## hexagonal MoTiSe4 (P-6m2, #187)
rVV10 results
volume: 22.0 Å³ per atom

## BaBe2P2 (P-3m1)
r2SCAN results
hole mass (harmonic mean over directions): 0.289 m_e

## monoclinic SrYScTe4 (P2/m, #10), (001) in-plane biaxial strain of +2.4%
PBEsol results
energy relative to the unstrained cell: 7.694 meV/atom
mean in-plane stress, positive in tension: 1.450 GPa

## rhombohedral ordered Mg0.25Cd0.75Se (R3m, #160), using the MgCd3S4 cell parameters
PBEsol results
remark: without LO-TO splitting
highest zone-center phonon frequency: 345 cm⁻¹